Simulation summary

formula	symmetry	functional	magnetization M [μB per atom]
Hg7Ga2H2Te9	Amm2	r²SCAN+D4	0.00
Zn5Al	Cmmm	r2SCAN	0.00
RaAu$_2$	I4$_1$/amd	r2SCAN	0.00
Rb4HCl2	R-3m	r²SCAN+rVV10	0.00
alpha-LiNH$_2$	I$\bar{4}$	r2SCAN	0.00
Li2O2	C2/m	r2SCAN	0.00
Zn$_3$Te$_4$	C2	r²SCAN+rVV10	0.00
Cr$_5$O$_{12}$	R$\bar{3}$	r²SCAN+U	0.00
K2PtBr6	I4/m	r2SCAN	0.00
CaSiBr	P$\bar{3}$m1	PBE	0.00
Ra2SbTe2F3	Aem2	rev-vdW-DF2	0.00
K$_4$BaP$_2$S	I4/mcm	r2SCAN	0.00